an O dangling bond (backed by one Si) near the interface of SiO2 on Si(110) (model 2) (3.6 Å into the amorphous SiO2 from interface 2) was studied in r²SCAN (remark: one site in one model; shallow levels aren't counted; a metastable neutral radical may be missing), where its stable charge across the gap of Si equals -1 e.
a silicon dangling bond with three silicon neighbors after chlorine addition, close to the interface of HfO$_{2}$ with Si(001) (0.7 Å into the silicon from its lower (001) interface with HfO$_{2}$ (interface 2)) was studied in HSE (remark: one site in one model; shallow levels aren't counted; a lower structure may be missing; the passivant also bonds to other atoms), where its stable charge across the gap of Si equals 0.00 e.
Within TASK, a complex of added H and an N dangling bond (two Si nearest neighbors) in the vicinity of the Si$_{2}$N$_{2}$O/Si(001) interface (a-Si$_{2}$N$_{2}$O side of interface 1, d = 0.4 Å) (remark: one site in one model; shallow levels aren't counted; a lower structure may be missing) is found to have a stable charge across the gap of Si of 0.00 e.
a Si dangling bond (backed by two Si and one O) with added NH2 near the interface of HfO2/SiO2 on Si(001) (0.6 Å into the Si from interface 1, the upper (001) face of Si against SiO2) was studied in HSE (remark: one site in one model; shallow levels aren't counted; a lower structure may be missing), where its stable charge across the gap of Si equals 0.00 e.
A Si dangling bond (backed by three Si, a centre of the Pb family) with added H near the interface of Si(001)/Si$_{4}$O$_{5}$N$_{2}$ interface (0.9 Å deep in Si, measured from interface 1) was studied in HSE (remark: one site in one model; shallow levels aren't counted; a lower structure may be missing), where its stable charge across the gap of Si equals 0.00 e.
Within r²SCAN, an N dangling bond (backed by two Si) with added H near the interface of Si3N4 on Si(001) (4.2 Å into the amorphous Si3N4 from interface 2) (remark: one site in one model; shallow levels aren't counted; a lower structure may be missing) is found to have a stable charge across the gap of Si of 0.00 e.
a Si dangling bond (backed by two Si and one O) with added OH near the interface of Al2O3 on Si(001) (0.6 Å into the silicon from its lower (001) interface with Al$_{2}$O$_{3}$ (interface 2)) was studied in HISS (remark: one site in one model; shallow levels aren't counted; a lower structure may be missing; the passivant also bonds to other atoms), where its stable charge across the gap of Si equals 0.00 e.